With PBE, we obtain for an isolated sheet of WTe2 (two layers, parallel, Te over Te) an IP of 4.65 eV.

With PBE+D3(BJ), we obtain for a sheet of WSSe (two layers, turned 180°, Se over S) (remark: doubtful) an IP of 5.77 eV.